First-principles data

With r²SCAN, we obtain for the point defect Zn(Ag) in cubic Ag3CrSe4 (P-43m, #215) (1 out of 12) a N(E) within ~0.4 eV of E_F of 0.476 states/eV per atom, a spin polarization ratio near the Fermi energy of 38.03 %, a total spin magnetic moment of the cell of 5.583 μ_B and a maximum atom-resolved spin moment of 2.231 μ_B.
Calculations on a neutral Zn interstitial in Zn3GeSb4 (I-42m) (32-atom cell) with r2SCAN+SOC yield a N(E) within ~0.4 eV of E_F of 0.360 states/eV per atom.
Calculations on the neutral point defect V(Ga) (6-fold site) in rhombohedral ordered In1.5Ga1.5Se4 (R-3m, #166) (calculated in a cell of 28 atoms) with GGA-PBEsol yield a N(E) within ~0.4 eV of E_F of 0.116 states/eV per atom.
Calculations on the point defect Be(Pd) in merenskyite (palladium ditelluride) (1 out of 9) with mBEEF yield a N(E) within ~0.4 eV of E_F of 0.448 states/eV per atom.
With HSE, we obtain for Si substituting for Al (12-fold site) in Al3C (R-3m) (1 in 21) a N(E) within ~0.4 eV of E_F of 0.191 states/eV per atom.
Calculations on tetragonal Hf4MgN5 (I4/m, #87) with revTPSS yield a N(E) within ~0.4 eV of E_F of 0.203 states/eV per atom.
With LAK, we obtain for N substituting for O in Ti6CO2 (P-31m) (1 in 6) a N(E) within ~0.4 eV of E_F of 0.731 states/eV per atom.
Calculations on the point defect In(Ga) in rhombohedral GaMg3Ca2 (R-3m, #166) (1 out of 4) with r²SCAN yield a N(E) within ~0.4 eV of E_F of 0.563 states/eV per atom.
With vdW-DF2, we obtain for Ni substituting for Al (site 2 of 2) in MgZr12Al3 (P4/mmm) (1 in 6) a N(E) within ~0.4 eV of E_F of 1.014 states/eV per atom.
With GGA-PBEsol, we obtain for cubic V3Zr3C (Fd-3m, #227) a N(E) within ~0.4 eV of E_F of 1.203 states/eV per atom.
With HSE, we obtain for the point defect Mn(Ti) in hexagonal In3PdIrTi3 (P-6, #174) (1 out of 9) (remark: doubtful: the cells may be in different spin or electronic states, so their differences needn't come from the stated change) a N(E) within ~0.4 eV of E_F of 0.411 states/eV per atom, a spin polarization ratio near the Fermi energy of 5.20 % and a total spin magnetic moment of the cell of 4.904 μ_B.
With GGA-PBEsol, we obtain for monoclinic Cd5STe3Se (Cm, #8) a N(E) within ~0.4 eV of E_F of 0.341 states/eV per atom.